formula	case	functional	remark	change in the ferromagnetic slab's spin moment on coating [μB per molecule]
bare Ni(111) surface	ordered monolayer of the amine C12H27N (R-NH2 → RNH2*, R = dodecyl), packing density 5.5 molecules/nm², 2 per supercell	r2SCAN+rVV10 on rev-vdW-DF2 geometries	not checked against measurements; uncertain by about 0.2 μB	-0.4
bare Co(0001)	ordered monolayer of the phosphonic acid C7H9O3P (R-PO(OH)2 → RPO3H* + ½ H2, R = benzyl), 3.17 molecules per nm², 1 per cell	rev-vdW-DF2	not checked against measurements; uncertain by about 0.2 μB	0.0